DFT results

Formula; System; Functional; Remark; Segregation energy from the ninth atomic layer to the third atomic layer (negative if favourable) [eV]; Segregation energy from the ninth atomic layer to the fifth atomic layer (negative if favourable) [eV]; Segregation energy from the ninth atomic layer to the seventh atomic layer (negative if favourable) [eV]
bare c(4×4)β-reconstructed GaAs(001) surface; neutral Sn atom on Ga's site, 1.28 nm² slab cell; rev-vdW-DF2//r2SCAN+rVV10; r2SCAN+rVV10 missed its lab check; -0.56; -0.24; -0.08
clean GaAs(001)-c(4×4)β; neutral Zn atom on Ga's site, 1.28 nm² cell; rev-vdW-DF2//r2SCAN+rVV10; "r2SCAN+rVV10 missed its lab check; may include the trapping of the dopant's carrier"; 0.00; 0.08; 0.01
bare c(4×4)β-reconstructed GaAs(001) surface; neutral Ge atom on Ga's site, 1.28 nm² slab cell; r2SCAN+rVV10; this method missed its lab check; -0.68; -0.23; -0.07